First-principles data

crystal	symmetry	functional	result
Th2Pd	I4/mcm, #140	r2SCAN meta-GGA	formation enthalpy -0.51 eV atom⁻¹
La3NiO6	P2/m, #10	r2SCAN+U	calculated density 6.37 g/cm^3; energy relative to the most stable decomposition products 64 meV atom⁻¹